Calculated properties

compound; symmetry; theory; result
tetragonal MgCuIn2; P4mm; r2SCAN meta-GGA; "Re εr at 633 nm wavelength -35; imaginary part of the dielectric constant at a wavelength of 633 nm 16"
NdIr3B2; P6/mmm; r2SCAN meta-GGA; "reflectance trough wavelength 430 nm; reflectivity at the dip 43 %"
monoclinic NaAgBe2F6; C2/c; r2SCAN meta-GGA; electron effective mass 0.68 m_e
tetragonal La5Ag3; P4/mmm; r2SCAN meta-GGA; "per-atom electron population of the occupied La(5d) states 2.3; DOS-weighted average of E − EF over occupied La 5d states -1.28 eV; per-atom electron population of the occupied La(4f) states 0.1; DOS-weighted average of E − EF over occupied La 4f states -1.09 eV; per-atom electron population of the occupied Ag(4d) states 9.7; DOS-weighted average of E − EF over occupied Ag 4d states -5.03 eV"
tetragonal MgNi4Sn6; I-42m; r2SCAN meta-GGA; "Re εr at 633 nm wavelength 0.97; imaginary part of the dielectric constant at a wavelength of 633 nm 20"
C8H10BaN2O7; C2/c; r2SCAN+rVV10; "electric field gradient (EFG) Vzz at barium nuclei 5.62 ×10²¹ V/m²; Ba quadrupolar asymmetry parameter ηQ 0.16; abs(CQ) for Ba 32.1 MHz; highest nuclear quadrupole resonance frequency of barium 16.1 MHz; electric field gradient (EFG) Vzz at nitrogen nuclei -8.31 ×10²¹ V/m²; N quadrupolar asymmetry parameter ηQ 0.09"
MgMn2O4; I41/amd; r2SCAN+U; "minimum Mn–O interatomic distance 1.93 Å; minimum Mg–O interatomic distance 1.98 Å"
tetragonal SrCaLa2Co; P4/mmm; r2SCAN meta-GGA; "Sr 4d partial density of states at the Fermi level per eV per Sr atom 0.63; Ca 3d partial density of states at the Fermi level per eV per Ca atom 0.64; La 5d partial density of states at the Fermi level per eV per La atom 1.04; La 4f partial density of states at the Fermi level per eV per La atom 0.097; Co 3d partial density of states at the Fermi level per eV per Co atom 0.35"
RbKPb2Bi2; Imm2; r2SCAN+rVV10; "per-atom electron population of the occupied Rb(4p) states 6.0; DOS-weighted average of E − EF over occupied Rb 4p states -12.42 eV; per-atom electron population of the occupied K(3p) states 6.0; DOS-weighted average of E − EF over occupied K 3p states -15.35 eV; per-atom electron population of the occupied Pb(6s) states 1.8; DOS-weighted average of E − EF over occupied Pb 6s states -8.17 eV"
TiRuRhSb; I-4m2; r2SCAN meta-GGA; "minimum Ru–Sb interatomic distance 2.75 Å; minimum Ti–Rh interatomic distance 2.75 Å; minimum Ti–Ru interatomic distance 2.75 Å"
monoclinic Ti5Bi2; C2/m; r2SCAN meta-GGA; net spin moment 0.0 μ_B/atom
Ti2NbIn; Cmcm; r2SCAN meta-GGA; "electric field gradient (EFG) Vzz at titanium nuclei 2.30 ×10²¹ V/m²; Ti quadrupolar asymmetry parameter ηQ 0.30; abs(CQ) for Ti 13.7 MHz; highest nuclear quadrupole resonance frequency of titanium 2.92 MHz; electric field gradient (EFG) Vzz at niobium nuclei 2.42 ×10²¹ V/m²; Nb quadrupolar asymmetry parameter ηQ 0.44"
rhombohedral RbPuF6; R-3; r2SCAN meta-GGA; "size of the spin moment per plutonium atom with spin-orbit interaction included 2.49 μ_B; total spin moment M_spin with spin–orbit coupling (SOC) 2.84 μB per formula unit"
tetragonal La5Ga2Sb; I4/mcm; r2SCAN meta-GGA; "electric field gradient (EFG) Vzz at antimony nuclei -3.30 ×10²¹ V/m²; Sb quadrupolar asymmetry parameter ηQ 0.00; abs(CQ) for Sb 43.4 MHz; highest nuclear quadrupole resonance frequency of antimony 13.0 MHz"
SnSb3As; Cc; r2SCAN+rVV10; "Bader volume averaged over Sn sites 26.8 Å³; Bader volume averaged over Sb sites 33.0 Å³; Bader volume averaged over As sites 28.9 Å³"
Y3CuSiSe7; P63; r2SCAN shifted to the HSE06 gap; "no(589 nm) 3.01; refractive index along the c axis at 589 nm 2.91"
orthorhombic Y2NiAs; Amm2; r2SCAN meta-GGA; average volume per atom 21 Å³ per atom
HfTiTaNb; P4mm; r2SCAN meta-GGA; net spin moment 0.0 μ_B/atom
CrRh2; P63/mmc; r2SCAN meta-GGA; Curie–Weiss temperature -1440 K
monoclinic Ca3Mg7Au4; C2/m; r2SCAN meta-GGA; DOS(EF) (with SOC) 0.46 per eV per atom
tetragonal CaAgCu2F8; I-4; r2SCAN+U; "minimum Cu–F interatomic distance 1.88 Å; minimum Ag–F interatomic distance 2.19 Å; minimum Ca–F interatomic distance 2.21 Å"
FeRuRh2; P4/mmm; r2SCAN meta-GGA; "minimum Fe–Rh interatomic distance 2.62 Å; minimum Ru–Rh interatomic distance 2.68 Å"
tetragonal ScHf4Rh5; P4/mmm; r2SCAN meta-GGA; computed band-gap energy 0.0 eV
orthorhombic AmVS3; Pnma; r2SCAN meta-GGA; "magnetic moment at the Am site 6.11 μ_B; magnetic moment at the V site 1.57 μ_B"
rhombohedral KSr2AtO6; R-3; r2SCAN shifted to the HSE06 gap; "no(589 nm) 1.87; refractive index along the c axis at 589 nm 1.89"
monoclinic Sr2Cr2O7; C2/m; r2SCAN+U; Curie–Weiss temperature 281 K
triclinic Gd2Ge2O7; P-1; r2SCAN meta-GGA; "per-atom electron population of the occupied Gd(5d) states 1.1; barycentre of the filled part of the Gd 5d band referenced to the valence band edge Ev -2.75 eV; per-atom electron population of the occupied Gd(4f) states 7.1; barycentre of the filled part of the Gd 4f band referenced to the valence band edge Ev -2.37 eV; per-atom electron population of the occupied Ge(4s) states 0.5; barycentre of the filled part of the Ge 4s band referenced to the valence band edge Ev -6.90 eV"
ThFe4Al8; I4/mmm; r2SCAN meta-GGA; "electric field gradient (EFG) Vzz at thorium nuclei 24.2 ×10²¹ V/m²; Th quadrupolar asymmetry parameter ηQ 0.00; abs(CQ) for Th 1820 MHz; highest nuclear quadrupole resonance frequency of thorium 546 MHz; electric field gradient (EFG) Vzz at iron nuclei -2.27 ×10²¹ V/m²; Fe quadrupolar asymmetry parameter ηQ 0.32"
Cs2CaAt2Cl2; I4/mmm; r2SCAN+rVV10; ΔE(VB1–VB2) 0.00 eV
SrRuPF; P4/nmm; r2SCAN meta-GGA; "hyperbolic bandwidth 0.41 eV; avg. Im ε_inter for λ from 800 to 2500 nm 2.5"
triclinic C18H21N; P-1; r2SCAN+SOC; "valence-band spin-splitting energy 0.00 meV; coefficient α of the SOC-induced valence-band spin splitting 0.00 eV Å; conduction-band spin splitting Δc 0.00 meV; spin-splitting coefficient α for conduction electrons 0.00 eV Å"
tetragonal V2MnRu5; I4/mmm; r2SCAN meta-GGA; "Drude plasma frequency 5.56 eV; √⟨v_F²⟩ 3.64 ×10⁵ m/s; product of resistivity and mean free path 6.58 ×10⁻¹⁶ Ω m²; charge-current spin polarization Pj -3 %"